First-principles data

AuMoTi2 (#225), (1 1 0) face, 11.1 Å slab | HSE06 | DOS within ~0.2 eV of E_F 0.570 states/eV per atom
SnCu2Ca2 (#15), (0 1 0) face, 11.2 Å slab | HISS | DOS within ~0.2 eV of E_F 0.251 states/eV per atom
Au6AgIn3 (P21/m), (010) surface, 4.6 Å film | HSE06 | DOS within ~0.2 eV of E_F 0.261 states/eV per atom
Ni5Pt6Mo, slab cut parallel to the (001) plane, film thickness ca. 11 Å, Miller indices {110} referred to the underlying tetragonal lattice | LDA | DOS within ~0.2 eV of E_F 1.310 states/eV per atom | spin polarization P close to the Fermi level -27.60 % | max. atomic spin moment m_s 0.444 μ_B
Mg2Sc2Zr, (001) film, about 11 Å thick (on the ordered crystal's own axes), with Li for the outermost Mg | PBEsol | DOS within ~0.2 eV of E_F 0.996 states/eV per atom
Sn2Zn2Eu (#129), (1 0 0) face, 4.5 Å slab | r2SCAN (remark: doubtful) | DOS within ~0.2 eV of E_F 0.685 states/eV per atom | spin polarization P close to the Fermi level 32.16 %
Ag2Cu7 (C2/m), (100) surface, 15.6 Å film | r2SCAN | DOS within ~0.2 eV of E_F 0.280 states/eV per atom
Ru5GeSi4 (P4/mmm), (110) surface, 8.3 Å film | r2SCAN | DOS within ~0.2 eV of E_F 0.374 states/eV per atom
CaAu4Cd2 (I4/mmm), (100) surface, 7.1 Å film | r2SCAN (remark: doubtful) | DOS within ~0.2 eV of E_F 0.345 states/eV per atom
Fe4NbB2, slab cut parallel to the (100) plane, slab thickness of about 8 Å, indexed in the ordered cell, Fe atoms nearest the surface replaced with Co | PBEsol | DOS within ~0.2 eV of E_F 1.074 states/eV per atom | spin polarization P close to the Fermi level -3.30 % | max. atomic spin moment m_s 0.869 μ_B
Rh3GeBi2 (#36), (1 0 0) face, 17.4 Å slab | PBEsol | DOS within ~0.2 eV of E_F 0.635 states/eV per atom
MnIr2Te6, slab cut parallel to the (010) plane, slab thickness of about 8 Å, indexed in the ordered cell, Ir atoms nearest the surface replaced with Nb | PBEsol | DOS within ~0.2 eV of E_F 0.555 states/eV per atom | spin polarization P close to the Fermi level 35.58 % | max. atomic spin moment m_s 3.950 μ_B
Sn4CuAu2Co (#156) | r2SCAN | DOS within ~0.2 eV of E_F 0.406 states/eV per atom
Ag3AuLa3 (#44) | HSE03 | DOS within ~0.2 eV of E_F 0.755 states/eV per atom
YFe2Ge2 (I4/mmm) | PBEsol | DOS within ~0.2 eV of E_F 0.968 states/eV per atom | spin polarization P close to the Fermi level -50.04 % | max. atomic spin moment m_s 0.589 μ_B
IrTaSi (#62), (1 1 0) face, 6.5 Å slab | HSE06 | DOS within ~0.2 eV of E_F 0.349 states/eV per atom
Ru6Nb2TaTi3 (#164), (10-10) face, 7.6 Å slab | HSE06 | DOS within ~0.2 eV of E_F 0.521 states/eV per atom
ordered W1.5Mo1.5Al (#155), (10-10) face, 6.0 Å slab | PBEsol | DOS within ~0.2 eV of E_F 0.986 states/eV per atom
ZrSc5P6 (#12), (0 1 0) face, 11.1 Å slab | r2SCAN | DOS within ~0.2 eV of E_F 0.229 states/eV per atom
NbTaSi, slab cut parallel to the (110) plane, thickness ≈ 9 Å, indexed as {112} in the underlying tetragonal cell, Zr substituted for the outermost Ta | HSE06 | DOS within ~0.2 eV of E_F 0.549 states/eV per atom
Heusler AlRh2Mn, (1 1 0) face, 6.3 Å slab | r2SCAN | DOS within ~0.2 eV of E_F 0.587 states/eV per atom | max. atomic spin moment m_s 4.203 μ_B
VIr8 (I4/mmm), (100) surface, 8.1 Å film | optB88-vdW | DOS within ~0.2 eV of E_F 1.063 states/eV per atom
Cu4Au (#71), (0 1 0) face, 5.3 Å slab | r2SCAN | DOS within ~0.2 eV of E_F 0.287 states/eV per atom
Ga3NiRh2Zr3 (#189), (10-10) face, 6.2 Å slab | r2SCAN | DOS within ~0.2 eV of E_F 0.805 states/eV per atom
AgNbHf, slab cut parallel to the (100) plane, ~8 Å thick, outermost Ag replaced by Cu | vdW-DF-cx | DOS within ~0.2 eV of E_F 0.830 states/eV per atom
Ni2V4P3, slab cut parallel to the (010) plane, ~10 Å thick ({10-10} of the parent hexagonal lattice), outermost V replaced by Nb | r2SCAN | DOS within ~0.2 eV of E_F 0.685 states/eV per atom
PdLaSb2 (#129), (1 0 0) face, 6.7 Å slab | HSEsol | DOS within ~0.2 eV of E_F 0.581 states/eV per atom
Sn3Ni3Au (#8), (0 1 0) face, 4.0 Å slab | r2SCAN | DOS within ~0.2 eV of E_F 0.915 states/eV per atom
Sc2Se (Pnma), (100) surface, 14.4 Å film | r²SCAN+D3(BJ)-ATM | DOS within ~0.2 eV of E_F 0.973 states/eV per atom
Al6FeGe2 (#189), (10-10) face, 17.5 Å slab | r2SCAN | DOS within ~0.2 eV of E_F 0.239 states/eV per atom
NbCaB4 (#191) | r²SCAN+D3(BJ) | DOS within ~0.2 eV of E_F 0.308 states/eV per atom
AlTi4Sb (#12), (1 1 0) face, 13.6 Å slab | HSE06 | DOS within ~0.2 eV of E_F 0.684 states/eV per atom